orthorhombic LaZrAgN (Cmcm), under biaxial strain of -2% in the (100) plane by vdW-DF-C09 => density of states N(E) averaged over approximately E$_F$ ± 0.2 eV 0.667 states/eV per atom
trigonal Ta$_3$Cr$_2$Mo$_4$ (P$\bar{3}$m1), [1$\bar{1}$00] axis strained uniaxially by +0.75% by HSE => density of states N(E) averaged over approximately E$_F$ ± 0.2 eV 0.471 states/eV per atom, strain energy per atom 0.566 meV/atom, axial stress under uniaxial loading (tensile positive) 1.464 GPa
orthorhombic Ge$_3$Pb$_5$ (Fmm2) by GGA-PBEsol => density of states N(E) averaged over approximately E$_F$ ± 0.2 eV 0.249 states/eV per atom
triclinic VMo$_3$Au$_2$ (P1) by GGA-PBEsol => density of states N(E) averaged over approximately E$_F$ ± 0.2 eV 0.728 states/eV per atom
tetragonal HfTa$_2$Zn$_3$ (P4/mmm) by GGA-PBEsol => density of states N(E) averaged over approximately E$_F$ ± 0.2 eV 0.487 states/eV per atom
monoclinic Ge$_2$SnTe$_4$ (C2/m), under biaxial strain of -1.6% in the (001) plane by LDA => density of states N(E) averaged over approximately E$_F$ ± 0.2 eV 0.411 states/eV per atom
tetragonal Co$_4$Al$_3$Ge (P4/mmm), 10 GPa by GGA-PBEsol => density of states N(E) averaged over approximately E$_F$ ± 0.2 eV 0.523 states/eV per atom, spin polarization around the Fermi energy 25.53 %, maximum site-projected spin moment 0.494 μ_B
rhombohedral ZrTiV$_3$Pt (R3m) by HSE => density of states N(E) averaged over approximately E$_F$ ± 0.2 eV 0.621 states/eV per atom
1T-SiTe2 (P-3m1) by rVV10 => density of states N(E) averaged over approximately E$_F$ ± 0.2 eV 0.525 states/eV per atom, mean Fermi velocity ⟨v$_F$⟩ 5.035 10⁵ m/s
HfCuGa2 (Cmcm) by HSE12 => density of states N(E) averaged over approximately E$_F$ ± 0.2 eV 0.327 states/eV per atom
Zn2GaIn (Pmma), on the lattice of Zn2GaAl by MS-PBEl => density of states N(E) averaged over approximately E$_F$ ± 0.2 eV 0.282 states/eV per atom
U2NBiS2 (P-4m2) by PBEsol+SOC (remark: doubtful) => density of states N(E) averaged over approximately E$_F$ ± 0.2 eV 1.466 states/eV per atom, maximum site-projected spin moment 1.544 μ_B, magnitude of the largest atomic orbital magnetic moment 1.883 μ_B